- CrMnB8 in P2_12_12: DFT-r2SCAN volume 7.3 Å³ per atom
- W2Pt2C in R-3m: DFT-r2SCAN volume 13.5 Å³ per atom
- HfTa2Bi in P4/nmm: r2SCAN+rVV10 volume 22.1 Å³ per atom
- GdCr7N16 in P-6m2: r2SCANh volume 9.3 Å³ per atom
- TiCu4Po4 in P-43m: DFT-r2SCAN volume 26.2 Å³ per atom
- BaCd4Al12Se9S12 in Fmm2: r2SCAN+rVV10 volume 24.0 Å³ per atom
- Ni6GeP2 in P-62m: DFT-r2SCAN volume 11.3 Å³ per atom
- CsHf4O7N in C2/c: DFT-r2SCAN volume 17.7 Å³ per atom